r2SCAN+rVV10 gives HfSSe [P2_1/m, no. 11] (-1.6% uniaxial strain parallel to [001]) (remark: without LO-TO splitting) a highest zone-center phonon frequency of 318 cm-1.

PET-OMAD-S (machine-learned potential) gives Ga3PAs2 [Imm2] (-0.75% uniaxial strain along [001]) (remark: without LO-TO splitting) a highest zone-center phonon frequency of 352 cm-1.

MACE-MPA-0+D3(BJ) (machine-learned potential) predicts that SnCsI2Br [P4/mmm, no. 123] (under biaxial strain of +0.8% in the (001) plane) (remark: without LO-TO splitting) has a highest zone-center phonon frequency of 63 cm-1.

SevenNet-0 (machine-learned potential) predicts that In2PdCuAg4 [Pmm2, no. 25] (remark: without LO-TO splitting) has a highest zone-center phonon frequency of 156 cm-1.